Task: estimate the HSE06 result for a neutral Te-on-Zn antisite in CdZnTe2 (P3m1) (36-atom cell, from the pure elements).
Answer: defect formation energy 2.8 eV

Q: What does optB88-vdW give for the neutral hydrogen interstitial in orthorhombic P (#38) (24-atom supercell, referenced to the pure elements) (remark: doubtful: it includes the strain energy of another functional's geometry)?
A: The defect formation energy is 0.6 eV.

Task: estimate the HSE06 result for a neutral palladium-on-nickel antisite in cubic MgScPdNi (#216) (32-atom supercell, referenced to the pure elements) (remark: doubtful: it includes the strain energy of another functional's geometry).
Answer: defect formation energy -1.3 eV

Task: estimate the PBEsol result for a neutral vacant silicon site in rhombohedral MoSiC₂ (#160) (28-atom supercell, referenced to the pure elements).
Answer: defect formation energy 4.0 eV

Task: estimate the HSE06 result for a neutral C interstitial in YSc3C2S2 (P3m1) (32-atom cell, from the pure elements) (remark: doubtful: it includes the strain energy of another functional's geometry).
Answer: defect formation energy 1.6 eV

Q: What does SevenNet-0 (machine-learned potential) give for a neutral vacant niobium site (site 1 of 3) in orthorhombic Nb₅Ge (#65) (24-atom cell, Ge-rich growth conditions) (remark: doubtful: it relaxed to a cell whose proportions differ from the given one's by over 8%)?
A: The defect formation energy is 1.5 eV.

Q: What does PBEsol give for the neutral hydrogen interstitial in tetragonal GeP (32-atom cell, P-rich growth conditions)?
A: The defect formation energy is 0.8 eV.

Q: What does r2SCAN give for a neutral La interstitial in SrLaCoH6 (F-43m) (36-atom cell, from the pure elements) (remark: doubtful)?
A: The defect formation energy is 4.5 eV.

Task: estimate the r2SCAN+D3(BJ)-ATM result for the neutral hydrogen interstitial in monoclinic V₂O₅ (#9) (28-atom cell, V-rich growth conditions).
Answer: defect formation energy -0.8 eV

Task: estimate the r2SCAN result for a neutral yttrium-on-rhodium antisite (site 2 of 2) in tetragonal Y₄Rh₃Au (#123) (32-atom supercell, referenced to the pure elements) (remark: doubtful).
Answer: defect formation energy 3.5 eV

Q: What does r2SCAN give for a neutral Ba vacancy (site 1 of 3) in Ba5Ag2Sn (Fmmm) (32-atom cell, from the pure elements)?
A: The defect formation energy is 0.6 eV.

Task: estimate the TM result for a neutral vacant aluminum site in tetragonal Sc₃In₂Al (#123) (24-atom supercell, referenced to the pure elements) (remark: doubtful: it includes the strain energy of another functional's geometry).
Answer: defect formation energy 2.3 eV

Q: What does HSE06 give for a neutral vacant hafnium site in trigonal HfZr₂TaN₄ (#156) (32-atom supercell, referenced to the pure elements) (remark: doubtful: it includes the strain energy of another functional's geometry)?
A: The defect formation energy is 2.4 eV.

Q: What does r2SCAN give for a neutral Hg interstitial in AgHgF6 (P-1) (32-atom cell, from the pure elements) (remark: doubtful: it includes the strain energy of another functional's geometry)?
A: The defect formation energy is -3.7 eV.

Task: estimate the mBEEF result for a neutral vacant indium site in monoclinic ordered In₀.₄Ga₀.₆As (#8) (30-atom supercell, referenced to the pure elements) (remark: doubtful: it includes the strain energy of another functional's geometry).
Answer: defect formation energy 3.7 eV

Task: estimate the r2SCAN+rVV10 result for neutral interstitial nitrogen in monoclinic Zr₄Mo₄CN₇ (#6) (32-atom supercell, referenced to the pure elements).
Answer: defect formation energy 0.3 eV

Q: What does r2SCAN give for a neutral vacant fluorine site (site 1 of 2) in trigonal KBaVF₆ (#156) (27-atom supercell, referenced to the pure elements)?
A: The defect formation energy is 5.6 eV.

Q: What does LDA give for a neutral vacant zinc site in triclinic ordered Mg₀.₂₅Cd₀.₅Zn₀.₂₅O (#1) (32-atom supercell, referenced to the pure elements) (remark: doubtful: it includes the strain energy of another functional's geometry)?
A: The defect formation energy is 6.6 eV.

Q: What does PBEsol give for a neutral vacant copper site in hexagonal Cu₃Al (#194) (24-atom cell, Al-rich growth conditions)?
A: The defect formation energy is 0.9 eV.

Task: estimate the PBEsol result for neutral interstitial lanthanum in orthorhombic La₃GeSe₂ (#71) (30-atom supercell, referenced to the pure elements).
Answer: defect formation energy 3.5 eV

Q: What does PBEsol give for a neutral In vacancy in In2GaTe3 (P-3m1) (24-atom cell, from the pure elements) (remark: doubtful)?
A: The defect formation energy is 0.4 eV.

Task: estimate the PET-MAD-S 1.6 (machine-learned potential) result for a neutral Zr vacancy (site 3 of 3) in HfZr3P4 (P3m1) (32-atom cell, from the pure elements).
Answer: defect formation energy 3.6 eV

Q: What does PBEsol give for a neutral vacant aluminum site in rhombohedral Hf₂Ti₃Al₂C₃ (#166) (40-atom supercell, referenced to the pure elements)?
A: The defect formation energy is 2.9 eV.

Task: estimate the PBEsol result for a neutral vacant rhodium site in cubic CuRh₂O₄ (#227) (28-atom supercell, referenced to the pure elements) (remark: doubtful).
Answer: defect formation energy 0.9 eV

Task: estimate the r2SCAN+D3(BJ) result for the neutral lithium interstitial in trigonal CsVS₂O₈ (#147) (36-atom supercell, referenced to the pure elements) (remark: doubtful: it includes the strain energy of another functional's geometry).
Answer: defect formation energy -2.1 eV

Q: What does AM05 give for a neutral H interstitial in FeNi2 (P-62m) (27-atom cell, Fe-rich) (remark: doubtful: it includes the strain energy of another functional's geometry)?
A: The defect formation energy is -0.3 eV.

Q: What does r2SCAN+D3(BJ) give for the neutral argon interstitial in trigonal ZrVI₆ (#162) (24-atom supercell, referenced to the pure elements) (remark: not the ground state)?
A: The defect formation energy is 1.4 eV.

Q: What does BLYP give for a neutral vacant cadmium site (site 2 of 3) in tetragonal Cd₂HgTe₃ (#115) (24-atom supercell, referenced to the pure elements) (remark: doubtful: it includes the strain energy of another functional's geometry)?
A: The defect formation energy is 1.7 eV.

Q: What does r2SCAN give for a neutral vacant tellurium site (site 3 of 4) in triclinic Sn₃Ge₃Se₂Te₄ (#1) (24-atom supercell, referenced to the pure elements) (remark: doubtful: it includes the strain energy of another functional's geometry)?
A: The defect formation energy is 2.1 eV.

Task: estimate the PBEsol result for a neutral vacant palladium site (site 3 of 5) in tetragonal Sc₃Pd₁₂Sn (#123) (32-atom supercell, referenced to the pure elements).
Answer: defect formation energy 2.1 eV

Task: estimate the MACE-MPA-0 (machine-learned potential) result for a neutral vacant zirconium site (site 3 of 3) in triclinic Zr₅C₃Sn₂ (#2) (30-atom supercell, referenced to the pure elements).
Answer: defect formation energy 4.5 eV

Q: What does HSE06 give for a neutral zinc-on-gold antisite (site 2 of 6) in triclinic SrAu₁₀Zn₂ (#2) (26-atom supercell, referenced to the pure elements) (remark: doubtful: it includes the strain energy of another functional's geometry)?
A: The defect formation energy is -0.6 eV.